Q: What does r²SCAN give for a Zn atom (bonded to 4 O; to 5 O without the defect; 3.34 Å from the defect) at interstitial H (charge +1; as a hydroxyl; nearest metals In at 2.6 Å, In at 2.6 Å, In at 3.0 Å, Ga at 3.0 Å and Zn at 3.3 Å) in amorphous InGaZnO4 of low density (4.75 g/cm³) (remark: such values missed their lab check; a learned potential made the glass)?
A: The ⁶⁷Zn NQCC (C_Q) is -14.5 MHz and the electric field gradient asymmetry parameter is 0.77.

Q: What does r2SCAN+rVV10 give for the band of the O-H stretch of hydrogen-bonded OH bonded to Si (the 2nd highest in wavenumber of 3 such; one mode per cell) at the reacting site after the step O-H* + SiMe3(NMe2) → O-SiMe2(NMe2)* + CH4 on amorphous SiO2 with 4.1 OH per nm² (1.5 nm² cell) (remark: not checked against measurements; one small patch, and a learned potential made the glass; noisy force constants; the product may have lower forms)?
A: The IR intensity per cell with the field normal to the surface is 0.2 km/mol.

Q: What does LAK + Landauer transport give for an O guest atom in an interstitial hole of the asymmetric 77° (9 $\bar{5}$ $\bar{4}$ $\bar{3}$)/($\bar{3}$ 8 $\bar{5}$ $\bar{7}$) grain boundary of A3 (hcp) Ru (MLIP stability rank 98/116 (rank 1 most stable), solute coverage 1.09 atoms/nm²) (remark: the same calculation in r2SCAN missed its lab check on pure metals' clean boundaries; may depend on the cell's size)?
A: The increase in resistance-area product over the clean boundary is 0.117 fΩ m², the ASR (area-specific resistance) is 0.829 fΩ m², the mean electron reflection probability for incidence from the (9 $\bar{5}$ $\bar{4}$ $\bar{3}$) grain is 55.2 %, the mean electron reflection probability for incidence from the ($\bar{3}$ 8 $\bar{5}$ $\bar{7}$) grain is 58.6 % and the ballistic Landauer conductance per unit area is 0.6866 ×10¹⁵ S/m².